{"compound": "YRe2SiC", "space_group": "C2/m", "method": "DFT-r2SCAN", "density [g/cm³]": 10.72, "energy above competing phases [meV/atom]": -30, "cohesive energy [eV/atom]": 6.84, "states at Fermi level [per eV per atom]": 0.41}
{"compound": "BaSi4O9", "space_group": "P321", "method": "AMSET (on r2SCAN's bands)", "mobility of electrons in the photodiode [cm²/(V s)]": 14.6, "mobility of holes in the photodiode [cm²/(V s)]": 1.9}
{"compound": "Cs2TlMgBr6", "space_group": "Fm-3m", "method": "r2SCAN+rVV10", "bulk modulus [GPa]": 26}
{"compound": "Hf2S", "space_group": "P6_3/mmc", "method": "DFT-r2SCAN", "spin polarisation of the current, negative for the minority spin [%]": 0.00, "lowest plasma frequency of any direction [eV]": 2.98, "highest plasma frequency of any direction [eV]": 3.02, "resistivity times mean free path [10⁻¹⁶ Ω m²]": 24.7, "resistivity times mean free path, along the best axis [10⁻¹⁶ Ω m²]": 23.9, "resistivity times mean free path, along the worst axis [10⁻¹⁶ Ω m²]": 26.4}